Task: estimate the DFT-PBEsol result for tetragonal LaNiBN (#129) (+3% biaxial strain in the (100) plane).
Answer: average DOS within approximately ±0.2 eV of the Fermi level 0.435 states/eV per atom, strain energy 14.03 meV/atom and mean in-plane stress σ_∥ (positive = tensile) 5.722 GPa